r2SCAN+rVV10 predicts that an Al atom (in C2H6AlO; bonded to O and C, and to 2 O of the surface) of the adsorbed product of the step O-AlMe2* + H2O2 → O-AlMe(OMe)* + H2O (earlier: AlMe3 monomer binds at O-H and loses Me as CH4) on hydroxylated α-Al2O3(0001) (15.3 bridging OH/nm²) (coverage = 0.73/nm2) (remark: the product may have lower forms) has a length of the Al–O bond of 1.76 Å, a length of the Al–C bond of 1.97 Å, a minimum Al–O bond distance to the substrate of 1.77 Å, a longest adsorbate–surface Al–O bond of 1.85 Å and a z coordinate relative to the highest non-hydrogen atom of the slab without adsorbate of 1.4 Å.